Simulation summary

Calculations on MgZrO3 [Pnma] with HSE06 yield a density of 4.771 g/cc, an average nearest-neighbor distance of 2.041 Å, an a-axis lattice constant of 5.466 Å, a unit-cell edge length b of 7.831 Å, a c-axis lattice parameter of 5.319 Å and an average bond length from Zr to its 6 closest atoms of 2.094 Å.
Calculations on the (1 1 0) MgAgAs-type SnAuTm surface (4.7 Å film) with LDA+U yield a net magnetization of 0.3 μB/atom.
Calculations on Se_P in Cu4BaP2 [C2/m, no. 12] (1 in 10) with r2SCAN yield an a-axis lattice constant of 3.962 Å, a unit-cell edge length b of 15.28 Å, a c-axis lattice parameter of 4.034 Å, a doped-site bond distance d_avg, averaged over the 4 nearest neighbours of 2.466 Å and a change in average atomic volume of 0.809 %.
With r2SCAN, we obtain for N_O (4-fold site) in GdO2 [C2/m, no. 12] (1 in 16) a maximum spin magnetic moment on a single atom of 6.935 μ_B.